First-principles data

Crystal, Space group, System, Functional, Remark, Result
YPt2GaGe, P4/nmm, "(100) facet, 6.2 Å thin film", r2SCAN, -, WF 4.13 eV
ZrTi2VN4, R-3m, "(11-20) facet, 6.0 Å thin film", HISS, -, density of states within about 0.2 eV of the Fermi energy 0.315 states/eV per atom
TaRuRhGe, I-4m2, "(100) facet, 4.0 Å thin film", HSE12s+SOC, doubtful: it includes the strain energy of another functional's geometry, surface energy 2.49 J m-2
Hf3RhS6, R-3, "(11-20) facet, 9.1 Å thin film", r²SCAN+SOC, -, density of states within about 0.2 eV of the Fermi energy 0.282 states/eV per atom
ZrPt2Se4Te2, P3m1, "neutral Zr-site vacancy, 36 atoms per supercell, pure elements as reference", rVV10, -, formation energy 4.10 eV
BaBi2F12, P-1, "nanosheet, thickness of 2 layers", PBEsol+D3(BJ), doubtful, mh* (harmonic average over directions) 7.227 m_e
NaMgSb, P4/nmm, "(001) surface, 7.6 Å film", HSE06@PBE, -, calculated E_gap 1.80 eV
IrSn2, Fm-3m, "Ni on the Sn site, substituted fraction x = 1/16", TM, -, density of states within about 0.4 eV of the Fermi energy 0.502 states/eV per atom
PrB4, P4/mbm, "(100) facet, 3.6 Å thin film", PBEsol, -, density of states within about 0.2 eV of the Fermi energy 1.597 states/eV per atom; spin polarisation in the vicinity of the Fermi level 76.22 %; maximum local spin moment 1.945 μB
CaLa4N4, I4/m, -, WC, -, enthalpy of formation -1.43 eV/atom
K2MgCoH6, P-3, -, r2SCAN, -, unit cell dimension a 5.765 Å; c lattice constant 4.819 Å
WPt2Ni2, C2/m, "(100) facet, 9.0 Å thin film", r2SCAN, -, density of states within about 0.2 eV of the Fermi energy 0.834 states/eV per atom
HfNbAg, P4/nmm, "(100) facet, 6.8 Å thin film", HSE06, doubtful: it includes the strain energy of another functional's geometry, surface energy 2.03 J m-2
Ta4MoCr, P4/mmm, "neutral Ta-on-Cr antisite, 24-atom cell", HSE06, -, density of states within about 0.4 eV of the Fermi energy 0.841 states/eV per atom
MgAu2Al, I4/mmm, -, r2SCAN, doubtful: the cell and its end members may not have kept one structure, formation energy referenced to the I4/mmm phases of Mg3Al and Au3Al -370.4 meV/atom
SnPtS2Se2, C2, -, PBEsol, -, enthalpy of formation -0.18 eV/atom
LaAuN, P4/nmm, -, SCAN, -, density of states within about 0.4 eV of the Fermi energy 0.301 states/eV per atom
MgPb3S2Se2, R3m, -, PBEsol, doubtful: the gap is so narrow that the bands may be inverted, me* 0.24 m_e
ordered PbSnSe1.5Te0.5, Amm2, -, HSE06, -, me* 0.22 m_e
Ag2CuPO4, P1, "neutral Ag-site vacancy (5-fold site), 32 atoms per supercell, pure elements as reference", PBEsol, -, formation energy -0.02 eV
ordered Cd0.4Zn0.6S0.6Se0.4, Imm2, "(100) facet, 6.0 Å thin film", HSEsol+SOC, -, calculated E_gap 2.61 eV
PbSnS2, C2/m, "neutral Sn vacancy (site 1 of 3), 48-atom cell, from the pure elements", vdW-DF3-opt1, doubtful: it includes the strain energy of another functional's geometry, formation energy 1.49 eV
Ti2RuB2, P4/mbm, "(100) facet, 11.6 Å thin film", r²SCAN+rVV10, -, WF 3.90 eV
In3GaSe3S, -, "neutral Se vacancy (site 3 of 3) in a sheet, 32-atom cell", TM, doubtful, electron affinity χ 4.30 eV
ordered Sn0.2Ge0.8S0.4Se0.6, R3m, "neutral Ge-site vacancy (site 1 of 4), 40 atoms per supercell, pure elements as reference", LDA, -, formation energy 0.41 eV
Cu2PdGeSe4, I-42m, -, WC, -, density of states within about 0.4 eV of the Fermi energy 0.564 states/eV per atom
ordered MgGeSeS0.5Te1.5, Cm, -, PBEsol, -, V/N 25.3 A^3/atom
ordered Cd0.8Zn0.2Se0.2Te0.8, R3m, "(11-20) facet, 8.9 Å thin film", SevenNet-0 (machine-learned potential), -, surface energy 0.16 J m-2
Sr5PtAg2, C2/c, -, PBEsol, -, density of states within about 0.4 eV of the Fermi energy 0.584 states/eV per atom
LaMnRuP2, I-4m2, -, PBEsol, -, density of states within about 0.4 eV of the Fermi energy 0.645 states/eV per atom
SrPd2P4, I4/mmm, "(100) surface, 13.8 Å film", r2SCAN, -, calculated E_gap 0.00 eV
Li2MgMnF6, R3, "neutral Mg vacancy, 40-atom cell, from the pure elements", r2SCAN, doubtful, formation energy 6.45 eV